Simulation summary

bilayer with HfSe₃ on top of SiH
functional: HSE06 with r²SCAN's spin-orbit shift
computed band gap of SiH: 2.91 eV
computed band gap of HfSe₃: 1.05 eV

Au(100) [Fm-3m]/Rb₂CaH₄(001) [I4/mmm] interface
functional: r²SCAN+rVV10
remark: this method failed a lab check: work of separation
ideal work of separation (W_sep): 0.716 J/m2

TaN(100) [Fm-3m]/Ga₂Se₃(010) [Cc] interface
functional: r²SCAN+rVV10
shortest distance across the interface: 2.59 Å
dipole-induced potential shift at the interface: -1.47 eV

Ba3Ga4O9 (P-1)
functional: r2SCAN meta-GGA
net spin moment: 0.00 Bohr magnetons per atom

NbN(100) [Fm-3m]/CuAl₂(101) [I4/mcm] interface
functional: r²SCAN+rVV10
ideal work of separation (W_sep): 1.70 J/m2
shortest distance across the interface: 1.92 Å
contact potential difference Φ(NbN) − Φ(CuAl₂): -1.46 eV

Pt in the Al matrix (T = 600 K)
functional: r2SCAN meta-GGA
grain boundary segregation free energy: -0.589 eV
lowest site segregation energy ΔE_seg: -0.788 eV
solute misfit volume: -4.76 Å³

MnCo (Pm-3m), (310) surface
functional: r2SCAN meta-GGA
work function Φ: 3.97 eV

Si₂CN₄(100) [Aea2] covered by ZnWO₄(010) [P2/c]
functional: r²SCAN+rVV10 with HSE06 band edges
hole barrier from ZnWO₄ into Si₂CN₄: -1.53 eV
electron barrier from Si₂CN₄ into ZnWO₄: -2.95 eV

amorphous Si0.8Sc0.2O1.9 on GaN
functional: r²SCAN with hybrid band edges
remark: a learned potential made the glass
valence band offset (hole barrier): 1.74 eV

Lu electrode on a-HfSiO₄
functional: r2SCAN meta-GGA
remark: a learned potential made the glass; this method failed a lab check: effective work function on HfO₂
Φ_m,eff: 3.75 eV

amorphous Ho0.7Si0.3O1.65 on 4H-SiC
functional: r2SCAN meta-GGA
remark: a learned potential made the glass
gate dielectric density: 6.82 g/cm³
high-frequency dielectric constant of the insulator: 3.33

Ge/GaAs₀.₇₅P₀.₁₂₅Sb₀.₁₂₅ heterostructure, coherently strained to (110)-oriented GaAs
functional: HSE06 + spin-orbit coupling
remark: this method failed a lab check: barrier for electrons
electron barrier from Ge into GaAs₀.₇₅P₀.₁₂₅Sb₀.₁₂₅: 0.0545 eV

LuIr₂(110) [Fd-3m]/InP(110) [F-43m] contact
functional: r²SCAN+rVV10 with HSE06 band edges
remark: this method failed a lab check: a barrier's change between two metals on one substrate
barrier height Φ_Bn: 0.333 eV
barrier height Φ_Bp: 1.05 eV

InGaTe3 (Cc)
functional: G0W0 with the Wannier-Mott model (from r²SCAN)
remark: with the binding by the Wannier-Mott model
computed G0W0+BSE optical gap: 1.61 eV
lowest direct exciton energy (G0W0+BSE): 1.61 eV

Im-3m Nb(110) on C2/c Y2SiO5(20-1)
functional: r²SCAN+rVV10
remark: this method failed a lab check: work of separation
ideal work of separation (W_sep): 1.66 J/m2

In₀.₃₇₅Al₀.₆₂₅N/Al₀.₁₂₅Ga₀.₈₇₅N heterostructure, coherently strained to (0001)-oriented GaN
functional: HSE06 + spin-orbit coupling
electron barrier from In₀.₃₇₅Al₀.₆₂₅N into Al₀.₁₂₅Ga₀.₈₇₅N: 0.550 eV
computed band gap of Al₀.₁₂₅Ga₀.₈₇₅N: 3.47 eV

CaBe₂As₂ (P-3m1, No. 164)
functional: an estimate of the branch point (r²SCAN)
E_CNL − E_V: -0.02 eV

Sc₂O₃(110) [Ia-3]/BN(110) [F-43m] interface
functional: r²SCAN+rVV10
ideal work of separation (W_sep): 2.03 J/m2
shortest distance across the interface: 1.50 Å
dipole-induced potential shift at the interface: -3.18 eV

Zn(0001) on Sn-ended Ti2SnC(0001) (211 MAX structure)
functional: r²SCAN+rVV10
separation work: 1.13 J/m2
adhesion work (no more than twice the surface energy of the metal): 1.13 J/m2
Young contact angle θ_Y: 17.3 degrees
interfacial spacing d: 2.83 Å

Au(111) [Fm-3m]/Ba₂ZrS₄(001) [I4/mmm] contact
functional: r²SCAN+rVV10 with HSE06 band edges
remark: this method failed a lab check: a barrier's change between two metals on one substrate
barrier height Φ_Bn: -0.148 eV
barrier height Φ_Bp: 1.51 eV

MoTe₂(0001) [P6₃/mmc] covered by GaS(0001) [P6₃/mmc], lattice match 2
functional: r²SCAN+rVV10 with HSE06 band edges
hole barrier from GaS into MoTe₂: -0.940 eV
electron barrier from MoTe₂ into GaS: 0.129 eV

GaN channel with an a-Zr₀.₉Si₀.₁O₂ dielectric
functional: r2SCAN meta-GGA
remark: a learned potential made the glass
gate dielectric density: 4.92 g/cm³
high-frequency dielectric constant of the insulator: 4.24

ScGe₂(010) [Cmcm]/BeO(10-10) [P6₃mc] interface
functional: r²SCAN+rVV10
shortest distance across the interface: 2.35 Å
dipole-induced potential shift at the interface: -0.139 eV

Fm-3m Ag(100) on P-1 Nb2Se9(001)
functional: r²SCAN+rVV10
shortest distance across the interface: 2.60 Å
dipole-induced potential shift at the interface: -1.12 eV

Nb/Cd₂SeTe(001) stack
functional: r2SCAN meta-GGA
interfacial energy γ: 0.194 J/m2

PtSn(10-10) [P6₃/mmc]/SnO(001) [P4/nmm] interface
functional: r²SCAN+rVV10
shortest distance across the interface: 2.95 Å
dipole-induced potential shift at the interface: 0.691 eV

Mo(100) [Im-3m]/SrSe(100) [Fm-3m] interface
functional: r²SCAN+rVV10
shortest distance across the interface: 2.89 Å
dipole-induced potential shift at the interface: 2.03 eV

C(111) [Fd-3m] covered by GeTe(100) [Fm-3m]
functional: r²SCAN+rVV10 with HSE06 band edges
hole barrier from GeTe into C: 1.07 eV
electron barrier from C into GeTe: -3.96 eV

BeTe(110) [F-43m]/Si(100) [Fd-3m] interface, lattice match 2
functional: r²SCAN+rVV10
shortest distance across the interface: 2.19 Å

ThN(111) [Fm-3m]/Tc(0001) [P6₃/mmc] interface, lattice match 3
functional: r²SCAN+rVV10
ideal work of separation (W_sep): 3.79 J/m2
shortest distance across the interface: 2.78 Å
contact potential difference Φ(ThN) − Φ(Tc): -1.04 eV

LaBO₃(101) [Pnma]/Bi₁₂SiO₂₀(100) [I23] interface
functional: r²SCAN+rVV10
ideal work of separation (W_sep): 0.936 J/m2
shortest distance across the interface: 2.18 Å
dipole-induced potential shift at the interface: -0.561 eV

GaAs(111)B [F-43m] covered by RuGa₂(001) [Fddd]
functional: r²SCAN+rVV10 with HSE06 band edges
hole barrier from RuGa₂ into GaAs: 0.505 eV
electron barrier from GaAs into RuGa₂: -0.212 eV